According to HSE06 hybrid DFT, Cd<sub>2</sub>SnPbP<sub>3</sub>Sb (P1, no. 1) (remark: doubtful: it includes the strain energy of another functional's geometry) has an E<sub>f</sub> of -0.02 eV atom⁻¹.
According to GGA-PBEsol, the KZrTe<sub>2</sub> (11-20) surface (R3m, no. 160) (8.1 Å thick layer) has a surface energy γ of 0.40 J m⁻².
At the PET-OMat-S (machine-learned potential) level, aluminum-site zinc (site 2 of 2) in InAlO<sub>3</sub> (R3, no. 146) (1 out of 8) shows an energy of substitution of 4.94 eV.
According to r2SCAN meta-GGA, germanium-site arsenic in L12 Ni<sub>3</sub>Ge (Pm-3m, no. 221) (25% As substitution) has a unit cell dimension a of 3.536 Å, an average distance from the impurity site to the 12 nearest atoms of 2.504 Å and a volume change per atom of 0.269 %.
According to GGA-PBEsol, V<sub>3</sub>WMn<sub>4</sub> (Pmmm, no. 47) has an atomic volume of 12.0 Å³/atom.
At the PET-MAD-S 1.6 (machine-learned potential) level, Sn<sub>6</sub>AsP<sub>2</sub>Se<sub>6</sub> (C2/m, no. 12) (remark: doubtful: it includes the strain energy of another functional's geometry) shows an E<sub>f</sub> of -0.23 eV atom⁻¹.
At the mBEEF level, a neutral niobium vacancy in Nb<sub>2</sub>RuSi<sub>2</sub> (C2/m, no. 12) (cell size N<sub>atoms</sub> = 30) shows a calculated occupied-unoccupied gap of 0.000 eV.
At the HSE06 hybrid DFT level, magnesium-site calcium in Mg<sub>2</sub>AuIn (P4/mmm, no. 123) (1 out of 16) shows an energy of substitution of -0.34 eV.
At the r2SCAN meta-GGA level, a neutral gallium vacancy in Mo<sub>6</sub>PtGa (Pm-3, no. 200) (cell size N<sub>atoms</sub> = 32) shows an average outward breathing displacement of the defect's nearest neighbours of -0.037 Å and a largest host-atom relaxation distance of 0.037 Å.
According to GAM, the (110) surface of HgZn2S3 (Cmc21) (7.6 Å film) has an EA of 3.97 eV.
According to GGA-PBEsol, Zr<sub>2</sub>AuGe<sub>2</sub> (P4/mbm, no. 127) has an atomic volume of 18.0 Å³/atom.
According to HSE06 hybrid DFT, Cs<sub>2</sub>AgPbBrCl<sub>5</sub> (I4, no. 79) has an atomic volume of 32.2 Å³/atom.
According to vdW-DF2, silicon-site niobium in orthorhombic Cu<sub>2</sub>ZnSiSe<sub>4</sub> (1 out of 4) has a total spin moment m<sub>s</sub> of the cell of 1 Bohr magnetons and a largest on-site spin moment of 0.813 Bohr magnetons.
At the r2SCAN meta-GGA level, the Mo<sub>5</sub>Ag (100) surface (P2/m, no. 10) (10.7 Å thick layer) shows a mean nearest-neighbor separation of 2.557 Å, a height difference between the highest and lowest nuclei in the film of 9.384 Å and a shortest interatomic distance of 2.362 Å.
According to SOGGA, La<sub>8</sub>IrRuZn<sub>6</sub> (Cmmm, no. 65) has a mean density of states in a window of roughly ±0.4 eV centred on E<sub>F</sub> of 0.795 states/eV per atom.
At the r2SCAN meta-GGA level, aluminum-site palladium in 2H-CuAlO<sub>2</sub> (1 out of 8) shows a total spin moment m<sub>s</sub> of the cell of 1.003 Bohr magnetons and a largest on-site spin moment of 0.648 Bohr magnetons.